First-principles data

MgTaN2 (magnesium tantalum nitride) (space group R-3m) | r2SCAN | electron mean free path–resistivity product λρ_0 11.1 10⁻¹⁶ Ω m² | best-axis ρλ product 8.2 10⁻¹⁶ Ω m² | worst-axis ρλ product 41.6 10⁻¹⁶ Ω m² | signed spin polarisation of the current (majority +, minority −) 0.00 %
Sc2SnSb (scandium tin antimonide) (space group Cmcm) | r2SCAN | electron mean free path–resistivity product λρ_0 32.6 10⁻¹⁶ Ω m² | best-axis ρλ product 18.0 10⁻¹⁶ Ω m² | worst-axis ρλ product 63.0 10⁻¹⁶ Ω m² | signed spin polarisation of the current (majority +, minority −) 0.00 %
HfTi4Bi4 (space group I4/m) | r2SCAN | electron mean free path–resistivity product λρ_0 32.5 10⁻¹⁶ Ω m² | best-axis ρλ product 15.7 10⁻¹⁶ Ω m² | worst-axis ρλ product 69.9 10⁻¹⁶ Ω m² | signed spin polarisation of the current (majority +, minority −) -29 %
La2CoSb4 (lanthanum cobalt antimonide) (space group P-4m2) | r2SCAN | electron mean free path–resistivity product λρ_0 24.1 10⁻¹⁶ Ω m² | best-axis ρλ product 16.5 10⁻¹⁶ Ω m² | worst-axis ρλ product 285.5 10⁻¹⁶ Ω m² | signed spin polarisation of the current (majority +, minority −) 0.00 %
Sr4Nb5O15 (space group C2/m) | r2SCAN | electron mean free path–resistivity product λρ_0 21.7 10⁻¹⁶ Ω m² | best-axis ρλ product 20.8 10⁻¹⁶ Ω m² | worst-axis ρλ product 22.7 10⁻¹⁶ Ω m² | signed spin polarisation of the current (majority +, minority −) 0.00 %
Li2CuSn2 (space group I41/amd) | r²SCAN+rVV10 | electron mean free path–resistivity product λρ_0 16.8 10⁻¹⁶ Ω m² | best-axis ρλ product 15.6 10⁻¹⁶ Ω m² | worst-axis ρλ product 19.7 10⁻¹⁶ Ω m² | signed spin polarisation of the current (majority +, minority −) 0.00 %
ScHf4TaGe4 (scandium hafnium tantalum germanide) (space group Pm) | r2SCAN | electron mean free path–resistivity product λρ_0 16.7 10⁻¹⁶ Ω m² | best-axis ρλ product 14.6 10⁻¹⁶ Ω m² | worst-axis ρλ product 19.2 10⁻¹⁶ Ω m² | signed spin polarisation of the current (majority +, minority −) 0.00 %
Sc3NCl3 (space group R-3) | r²SCAN+rVV10 | electron mean free path–resistivity product λρ_0 39.5 10⁻¹⁶ Ω m² | best-axis ρλ product 26.5 10⁻¹⁶ Ω m² | signed spin polarisation of the current (majority +, minority −) 0.00 %
half-Heusler MgNiSb (space group F-43m) | r2SCAN | electron mean free path–resistivity product λρ_0 10.4 10⁻¹⁶ Ω m² | best-axis ρλ product 10.4 10⁻¹⁶ Ω m² | worst-axis ρλ product 10.4 10⁻¹⁶ Ω m² | signed spin polarisation of the current (majority +, minority −) 0.00 %
Ti6ON5 (space group C2/m) | r2SCAN | electron mean free path–resistivity product λρ_0 9.4 10⁻¹⁶ Ω m² | best-axis ρλ product 8.3 10⁻¹⁶ Ω m² | worst-axis ρλ product 12.6 10⁻¹⁶ Ω m² | signed spin polarisation of the current (majority +, minority −) 0.00 %
La-Mg-Bi compound LaMg2Bi2 (space group P-3m1) | r2SCAN | electron mean free path–resistivity product λρ_0 24.8 10⁻¹⁶ Ω m² | best-axis ρλ product 17.4 10⁻¹⁶ Ω m² | worst-axis ρλ product 161.5 10⁻¹⁶ Ω m² | signed spin polarisation of the current (majority +, minority −) 0.00 %
HfTiZnN (hafnium titanium zinc nitride) (space group Cmcm) | r2SCAN | electron mean free path–resistivity product λρ_0 16.9 10⁻¹⁶ Ω m² | best-axis ρλ product 10.3 10⁻¹⁶ Ω m² | worst-axis ρλ product 29.3 10⁻¹⁶ Ω m² | signed spin polarisation of the current (majority +, minority −) 0.00 %